Simulation summary

- amorphous InGaZnO_x (In/Ga/Zn molar ratio 2/1/3), O atom (bonded to 2 In and 2 Zn at 1.94 to 2.27 Å), defect-free, quenched sample 4: HSE06 on r2SCAN geometries (remark: such values missed their lab check; a learned potential made the glass; the sign means little, as η is near 1) ¹⁷O QCC (C_Q) -2.59 MHz
- a-GaZnO (Ga:Zn = 2:1), O atom (bonded to 1 Ga and 3 Zn; to 2 Ga and 3 Zn without the defect; 2.38 Å from the defect) at an O vacancy holding one H (charge -1; as H on metal; the missing O was bonded to 2 Ga and 2 Zn; nearest metals Ga at 1.6 Å, Ga at 2.1 Å, Zn at 2.4 Å, Zn at 3.3 Å and Zn at 3.4 Å): r2SCAN (remark: such values missed their lab check; a learned potential made the glass; metals trap two of the electrons; includes a lasting rearrangement of the glass) ¹⁷O QCC (C_Q) -1.61 MHz, asymmetry parameter of the nuclear quadrupole interaction 0.40
- amorphous In-Ga oxide (In:Ga = 3:1), O atom (bonded to 2 In and 1 Ga at 1.86 to 2.19 Å), defect-free, quenched sample 5: r2SCAN (remark: such values missed their lab check; a learned potential made the glass) ¹⁷O QCC (C_Q) 3.94 MHz, asymmetry parameter of the nuclear quadrupole interaction 0.75
- amorphous In-Ga-Zn oxide (In:Ga:Zn = 1:2:1), O atom (bonded to 2 Ga and 1 Zn; 2.96 Å from the defect) at an O vacancy (charge 0; the missing O was bonded to 1 In and 2 Zn; nearest metals Zn at 1.6 Å, In at 1.6 Å, Zn at 1.9 Å, Ga at 3.4 Å and Ga at 3.6 Å): HSE06 on r2SCAN geometries (remark: such values missed their lab check; a learned potential made the glass) ¹⁷O QCC (C_Q) 5.86 MHz
- a-InGaO (In:Ga = 2:1), O atom (bonded to 2 In and 1 Ga; 3.21 Å from the defect) at an O vacancy (charge 0; the missing O was bonded to 1 In and 2 Ga; nearest metals Ga at 1.5 Å, In at 2.1 Å, Ga at 2.1 Å, In at 3.0 Å and In at 3.5 Å): r2SCAN (remark: such values missed their lab check; a learned potential made the glass) ¹⁷O QCC (C_Q) 5.28 MHz, asymmetry parameter of the nuclear quadrupole interaction 0.46
- amorphous InGaZnO_x (In/Ga/Zn molar ratio 4/1/1), O atom (bonded to 2 In and 2 Zn; 2.94 Å from the defect) at an O vacancy (charge +2; the missing O was bonded to 3 In and 2 Zn; nearest metals In at 2.3 Å, Zn at 2.5 Å, In at 2.5 Å, Zn at 2.5 Å and In at 2.6 Å): r2SCAN (remark: such values missed their lab check; a learned potential made the glass; includes a lasting rearrangement of the glass) ¹⁷O QCC (C_Q) -1.63 MHz, asymmetry parameter of the nuclear quadrupole interaction 0.66
- a-InZnO (In:Zn = 2:1), O atom (bonded to 3 In and 1 Zn; 2.88 Å from the defect) at an O vacancy holding one H (charge +1; as H on metal; the missing O was bonded to 2 In and 2 Zn; nearest metals Zn at 2.2 Å, Zn at 2.3 Å, In at 2.3 Å, In at 2.6 Å and In at 3.0 Å): HSE06 on r2SCAN geometries (remark: such values missed their lab check; a learned potential made the glass) ¹⁷O QCC (C_Q) -3.90 MHz
- a-GaZnO (Ga:Zn = 5:1), O atom (neighbours Ga at 1.82 Å (which has 4 O), Ga at 1.85 Å (3 O), Ga at 1.86 Å (5 O); 2.46 Å from the defect) at an O vacancy holding one H (charge -1; as H on metal; the missing O was bonded to 3 Ga; nearest metals Ga at 1.5 Å, Ga at 1.5 Å, Ga at 1.8 Å, Ga at 3.3 Å and Ga at 3.5 Å): r2SCAN (remark: such values missed their lab check; a learned potential made the glass; metals trap two of the electrons; the sign means little, as η is near 1) ¹⁷O QCC (C_Q) 4.64 MHz, asymmetry parameter of the nuclear quadrupole interaction 0.93
- amorphous InGaZnO_x (In/Ga/Zn molar ratio 5/1/6), O atom (bonded to 3 In and 1 Zn; 2.68 Å from the defect) at interstitial H (charge -1; as H on metal; nearest metals In at 1.9 Å, In at 2.1 Å, Zn at 2.7 Å, Zn at 2.9 Å and In at 3.1 Å): HSE06 on r2SCAN geometries (remark: such values missed their lab check; a learned potential made the glass; usually not the lowest form at this charge) ¹⁷O QCC (C_Q) -1.31 MHz
- a-InZnO (In:Zn = 1:2), O atom (bonded to 3 In and 2 Zn at 2.06 to 2.44 Å), defect-free, quenched sample 7: r2SCAN (remark: such values missed their lab check; a learned potential made the glass) ¹⁷O QCC (C_Q) 1.23 MHz, asymmetry parameter of the nuclear quadrupole interaction 0.23
- amorphous InGaZnO_x (In/Ga/Zn molar ratio 2/1/2), O atom (bonded to 2 In and 1 Zn; 3.02 Å from the defect) at two interstitial H from a split H2 (charge 0; as one H on metal and a hydroxyl; the metals nearest to either H are Zn at 1.6 Å, In at 2.7 Å, In at 2.8 Å, Zn at 2.8 Å and In at 3.1 Å): r2SCAN (remark: such values missed their lab check; a learned potential made the glass; the sign means little, as η is near 1) ¹⁷O QCC (C_Q) -2.99 MHz, asymmetry parameter of the nuclear quadrupole interaction 0.91
- amorphous InGaZnO_x (In/Ga/Zn molar ratio 5/1/3), O atom (bonded to 3 In and 1 Ga at 1.99 to 2.30 Å), defect-free, quenched sample 6: r2SCAN (remark: such values missed their lab check; a learned potential made the glass) ¹⁷O QCC (C_Q) -1.14 MHz, asymmetry parameter of the nuclear quadrupole interaction 0.52
- a-InZnO (In:Zn = 1:3), O atom (bonded to 4 Zn; 3.76 Å from the defect) at an O vacancy (charge +2; the missing O was bonded to 4 Zn; nearest metals Zn at 2.2 Å, Zn at 2.4 Å, Zn at 2.5 Å, Zn at 2.8 Å and Zn at 3.5 Å): LAK on r2SCAN geometries (remark: such values missed their lab check; a learned potential made the glass) ¹⁷O QCC (C_Q) 2.10 MHz
- amorphous InGaZnO_x (In/Ga/Zn molar ratio 3/1/2), O atom (bonded to 2 In, 1 Ga and 1 Zn; 3.68 Å from the defect) at interstitial H (charge +1; as a hydroxyl; nearest metals Zn at 2.3 Å, Zn at 2.5 Å, Zn at 2.8 Å, Ga at 3.1 Å and Zn at 3.1 Å): LAK on r2SCAN geometries (remark: such values missed their lab check; a learned potential made the glass) ¹⁷O QCC (C_Q) -2.62 MHz
- amorphous InGaZnO_x (In/Ga/Zn molar ratio 3/1/1), O atom (bonded to 2 In and 2 Ga; 3.38 Å from the defect) at an O vacancy with one H 3.6 Å away (charge -1; as H on metal; the missing O was bonded to 3 In; the metals nearest to the vacant site are Ga at 1.7 Å, In at 1.7 Å, In at 2.3 Å, In at 3.1 Å and In at 3.1 Å): HSE06 on r2SCAN geometries (remark: such values missed their lab check; a learned potential made the glass; it may ionize in a larger cell; metals trap two of the electrons, and in HSE06 such forms are almost never as stable as charge +1; the sign means little, as η is near 1) ¹⁷O QCC (C_Q) -3.29 MHz
- a-InZnO (In:Zn = 5:1), O atom (bonded to 4 In; 2.81 Å from the defect) at interstitial H (charge -1; as H on metal; nearest metals In at 1.8 Å, In at 2.3 Å, In at 2.5 Å, In at 3.1 Å and In at 3.1 Å): r2SCAN (remark: such values missed their lab check; a learned potential made the glass; usually not the lowest form at this charge; includes a lasting rearrangement of the glass; the sign means little, as η is near 1) ¹⁷O QCC (C_Q) 2.40 MHz, asymmetry parameter of the nuclear quadrupole interaction 0.97